DFT results

crystal  symmetry  system  method  remark  result
monoclinic AgInZrSe₃ (silver indium zirconium selenide)  P2₁/m, no. 11  -  r2SCAN0  -  atomic volume 25.7 A^3/atom
monoclinic K₂ScSbTeS₃  Pm, no. 6  -  DFT-PBEsol  -  average high-frequency dielectric constant 8.101; direction-averaged n(0) 2.846
Si5C  P-6m2  -3% uniaxial strain along [1-100]  DFT-r2SCAN  without LO-TO splitting  maximum zone-center phonon frequency (no LO-TO splitting) 736 cm⁻¹
ZrTa2N  P4/nmm  -  PET-MAD-S 1.6 (machine-learned potential)  -  E_f -0.96 eV atom⁻¹
C15 NbCr₂  -  -1.6% uniaxial strain along [001]  AM05  -  N(E) within ~0.2 eV of EF 1.150 states/eV per atom; E_strained − E_unstrained 1.724 meV per atom; axial stress under uniaxial loading (tensile positive) -2.430 GPa
Re4S5Se3  Cm  -  r2SCAN+D3(BJ)  -  Re-site bond length averaged over the 6 nearest neighbours 2.449 Å
RhPdCuAl  F-43m  at 3 GPa  SOGGA  -  N(E) within ~0.2 eV of EF 0.288 states/eV per atom; average Fermi velocity 6.063 10⁵ m/s
GaAl3P2Sb2  R3m  +1.2% shear strain between [11-20] and [1-100]  DFT-r2SCAN  -  frequency of the lowest Γ-point optical mode (negative values denote imaginary frequencies) 46.34 cm⁻¹